Compound	Symmetry	System	Theory	Remark	Result
gaseous MoOBr⁺	-	triplet, cation of: bromooxomolybdenum	PBE0-D3(BJ)//ωB97X-D3(BJ)	the singlet is spin-contaminated, so the true gap is probably about twice this	Eel(S = 0) − Eel(S = 1) 0.30 eV
gas-phase dissociation Al(NEt2)3 → Al(NEt2)2 + NEt2	-	-	B2GP-PLYP-D3(BJ)//ωB97X-D3(BJ)	not checked against measurements	D_0 3.97 eV
gas-phase ligand-exchange reaction WOCl₄ + Si₂H₆ → WH(O)Cl₃ + SiH₃SiH₂Cl	-	-	ωB97M-V//ωB97X-D3(BJ)	not checked against measurements; part of the path wasn't followed, so the barrier may be higher	enthalpic barrier at 298 K from infinitely separated reactants along the singlet reaction path 72.8 kJ/mol
alpha-quartz SiO2	P3221	Mg on Si's site next to N on O's site, charge -1, spin 1, about C1 symmetry, nucleus: O with 2 Si at 1.60 to 1.62 Å, 2.71 Å from the atom with the most spin	DFT-HSE06	-	PAW-sphere p spin population of the atom 0.012 electrons
NiAl	Pm-3m	biaxial tension, εxx = εyy, σzz = 0, z ⊥ (111)	DFT-PBEsol	-	mean in-plane Cauchy stress at a biaxial strain of 0.8% 2.98 GPa; mean in-plane Cauchy stress at a biaxial strain of 2% 7.10 GPa; mean in-plane Cauchy stress at a biaxial strain of 4% 13.0 GPa; mean in-plane Cauchy stress at a biaxial strain of 6% 17.9 GPa; mean in-plane Cauchy stress at a biaxial strain of 8% 21.8 GPa
a-InGaZnO₄ (cooling rate 270 K/ps)	-	O atom (bonded to 1 In, 1 Ga and 2 Zn; 3.63 Å from the defect) at an O vacancy (charge 0; the missing O was bonded to 1 In and 3 Zn; nearest metals In at 1.4 Å, Zn at 1.7 Å, Zn at 2.1 Å, Zn at 2.4 Å and Ga at 3.7 Å)	DFT-r2SCAN	such values missed their lab check; a learned potential made the glass	¹⁷O C_Q -3.19 MHz; asymmetry parameter of the nuclear quadrupole interaction 0.50
the gas-phase dissociative ionization e⁻ + SiCl2(OSiH3) → SiCl2 + SiH3O⁺ (rearranged) + 2 e⁻	-	-	ωB97M-V//ωB97X-D3(BJ)	not checked against measurements	thermochemical threshold at 0 K 9.74 eV
zinc-blende SiC	-	H in an interstitial position	DD-RSH-CAM	-	nearest-neighbour distance dNN of H (neighbour: C), charge +1 1.11 angstrom; nearest-neighbour distance dNN of H (neighbour: Si), charge -1 1.82 angstrom
amorphous carbon-doped silicon oxide (SiCOH) with a methyl/Si molar ratio of two thirds (represented by Si₂₇C₁₈O₄₅H₅₄)	-	reaction Si-O + HBr → Si-Br + H-O of one molecule with one Si-O bond, for one representative 1.61 Å Si–O bond, attacked Si coordinated by 4 O, leaving O by 2 Si, Si–O–Si angle 145°	PBE0-D3(BJ) on r2SCAN+rVV10 geometries	not checked against measurements; the glass is a bond-switching model	E(pre-reaction complex) − E(empty glass) − E(free molecule) -0.45 eV
clean copper (111) surface	-	reaction MoCl5 → MoCl4* + Cl* at a full inhibitor layer of acetic acid (bound by AcOH → C2H3O2* + ½ H2; 6.7 per nm²), 1.48 nm² supercell	optB88-vdW//r2SCAN+rVV10	not checked against measurements; the inhibitors move aside, over an unknown barrier	ETS − E(separated reactants) 0.21 eV; ETS(inhibited) − ETS(uninhibited), each at its best site 2.65 eV; ΔE_rxn (separated reactants → adsorbed products) -0.91 eV
surface reaction SiH₃F* → SiH₃* + F* on the Ni-terminated δ-Ni₂Si(100) surface (axes b < a < c)	-	-	harmonic transition-state theory on rev-vdW-DF2	this method missed its lab check on barriers; it probably has a faster way to split; only an estimate, as no saddle converged	log10 of the forward rate constant in s⁻¹ at 200 °C 3.6; log10 of the forward rate constant in s⁻¹ at 300 °C 5.1; log10 of the forward rate constant in s⁻¹ at 400 °C 6.1; log₁₀(k_−1/s⁻¹), reverse step, per site with θ = 1 for each reacting adsorbate, T = 300 °C 7.0; log10 of the reaction probability per incident gas molecule at 300 °C 0.0
amorphous Ga-Zn-O with Ga:Zn = 1:1	-	Ga atom (neighbours O at 1.87, 1.92, 1.99 and 2.21 Å; nearest metal Ga at 2.89 Å; 1.8 Å from the defect) with the most spin in its sphere at an O vacancy (charge +1; the missing O was bonded to 2 Ga and 1 Zn; nearest metals Ga at 1.8 Å, Zn at 2.0 Å, Ga at 2.7 Å, Ga at 3.5 Å and Ga at 3.6 Å)	DFT-r2SCAN	a learned potential made the glass; this form is never the stable one in HSE06	s-channel spin population in the atom's projector augmented-wave sphere 0.138 electrons; atomic p spin population (PAW sphere) 0.117 electrons; d contribution to the atomic spin moment inside the PAW sphere 0.002 electrons
3C-SiC (F-43m) with P on 1.56% of the Si sites (7.6×10²⁰ cm⁻³)	-	periodic array of neutral dopants, at the undoped r2SCAN lattice, no spin-orbit coupling	HSE06 on r2SCAN geometries	not checked against measurements	penetration of the Fermi level into the conduction band of the impurity-free host with as many electrons in a uniform positive background 0.436 eV
CH3CH2CH2CH3 adsorbed on Ni/Si-terminated NiSi(111)	-	-	rev-vdW-DF2	-	carbon–carbon bond length in the adsorbate 1.53 angstrom
Zr₂Si	I4/mcm	r2SCAN-optimized geometry	DFT-r2SCAN	-	ρ₀λ product along a (constant mean free path approximation) 28.5 ×10⁻¹⁶ Ω m²; ρλ along the c axis at constant λ 11.7 ×10⁻¹⁶ Ω m²; resistivity × mean free path (constant MFP, based on direction-averaged conductivity) 19.3 ×10⁻¹⁶ Ω m²
ferroelectric LiTaO₃	-	Si substitutional on Ta	DD-RSH-CAM	this method missed its lab check	highest thermodynamically stable charge state 3 e; lower limit of the stable charge states -1 e